[RPBE//rev-vdW-DF2] reaction Rh(cod)(Cp)* → Rh(Cp)* + cod* on Rh(211) precovered with 7.3 CO per nm², 1.78 nm² cell, cod: 1,5-cyclooctadiene (remark: the barrier may be far too high, as the path may not begin at the reactant's lowest pose; DFT didn't follow the whole path): E_a,app (from the gas-phase reactant) = 3.68 eV
[r2SCAN+rVV10//rev-vdW-DF2] reaction MoH2(EtCp)2* → MoH2(EtCp)* + (EtCp)* on Mo(110) precovered with 9.1 O per nm², supercell area of 1.75 nm² (remark: the same calculation in rev-vdW-DF2 missed its lab check on clean surfaces' barriers): E_a,app (from the gas-phase reactant) = -3.75 eV, change in apparent activation energy relative to the clean surface, both measured from the gas phase = 1.09 eV
[rev-vdW-DF2] reaction Ru(C6H6)(tmm)* → Ru(CH2C(CH)CH2)(C6H6)* + H* on Ru(0001) precovered with 7.5 NH per nm², 1.59 nm² cell, tmm: trimethylenemethane (remark: this method missed its lab check on clean surfaces' barriers; the layer has a lower arrangement that the search missed; any barrier to entering the layer is left out): E_a,app (from the gas-phase reactant) = -0.14 eV
[r2SCAN+rVV10//rev-vdW-DF2] CH3CH2I* → C2H5* + I* on Ir(111) precovered with 2.9 CH2CHCH2/nm², supercell area of 1.03 nm² (remark: the same calculation in rev-vdW-DF2 missed its lab check on clean surfaces' barriers; the program warned about an electronic state; the layer rearranges into a higher form than its reference, and a lower one may exist; any barrier to entering the layer is left out): E_a,app (from the gas-phase reactant) = -0.54 eV
[RPBE//rev-vdW-DF2] the reaction SiCl3F* → SiCl3* + F* on Si/Ti-terminated C54-TiSi2(131) (axes a < b < c) (remark: the path may rise further; only an estimate, as no saddle converged; further bonds break past the saddle): E_a,app (from the gas-phase reactant) = 0.26 eV